crystal; symmetry; system; theory; computed band gap [eV]; measured
NbHfC₂; P4/mmm; -; DFT (PBEsol); 0.00; -
AuInBi; P4/nmm; -; DFT (LDA); 0.00; -
GaAlN2; Pmc21; -; DFT (PBEsol); 2.98; -
AgZr₂; I4/mmm; -; DFT (PBEsol); 0.00; -
ordered Mg₀.₅Zn₀.₅O; P4/mmm; +2.4% biaxial strain parallel to (110); DFT (r2SCAN); 2.12; Mg0.5Zn0.5O (alloy): band gap = 4.5 eV (film, metastable solid solution)
AlBP₂; P4̄m2; pressurized to 10 GPa; GW (G0W0@PBE); 1.01; -
Cu₂O; Pn3̄m; -; DFT (r2SCAN); 0.77; band gap = 2.2 eV (0 K)
NaZnAs; P4/nmm; -; DFT (r2SCAN); 0.97; -